First-principles data

MnFe<sub>3</sub>Pd<sub>12</sub> (space group P4/mmm) by r²SCAN + SOC -> magnetic anisotropy constant K 0.020 MJ/m³, magneto-crystalline anisotropy energy E<sub>MCA</sub> 0.0074 meV per magnetic atom
Pd<sub>6</sub>AgAu (space group P4/mmm) by r²SCAN + SOC -> magnetic anisotropy constant K 0.050 MJ/m³, magneto-crystalline anisotropy energy E<sub>MCA</sub> 0.0064 meV per magnetic atom
Nb<sub>2</sub>FePt<sub>9</sub> (space group P4/mmm) by r²SCAN + SOC -> magnetic anisotropy constant K 0.24 MJ/m³, magneto-crystalline anisotropy energy E<sub>MCA</sub> 0.28 meV per magnetic atom
TiNb<sub>3</sub>Fe<sub>8</sub> (space group R3m) by r²SCAN + SOC -> magnetic anisotropy constant K -0.057 MJ/m³, magneto-crystalline anisotropy energy E<sub>MCA</sub> -0.0072 meV per magnetic atom
Sc<sub>3</sub>MnRh<sub>4</sub> (space group R-3m) by r²SCAN + SOC -> magnetic anisotropy constant K -0.039 MJ/m³, magneto-crystalline anisotropy energy E<sub>MCA</sub> -0.031 meV per magnetic atom
HfMnAu<sub>4</sub> (space group P4/mmm) by r²SCAN + SOC -> magnetic anisotropy constant K 0.42 MJ/m³, magneto-crystalline anisotropy energy E<sub>MCA</sub> 0.28 meV per magnetic atom, anisotropy field 2.3 T, κ (magnetic hardness) 1.57, theoretical maximum energy product 43 kJ/m³
Mn3CoRu2As3 (space group Amm2) by r²SCAN + SOC -> magnetic anisotropy constant K 0.045 MJ/m³, magneto-crystalline anisotropy energy E<sub>MCA</sub> 0.012 meV per magnetic atom
HfTaCo<sub>2</sub> (space group Cmcm) by r²SCAN + SOC -> magnetic anisotropy constant K 0.14 MJ/m³, magneto-crystalline anisotropy energy E<sub>MCA</sub> 0.026 meV per magnetic atom, anisotropy field 0.61 T, κ (magnetic hardness) 0.74, theoretical maximum energy product 62 kJ/m³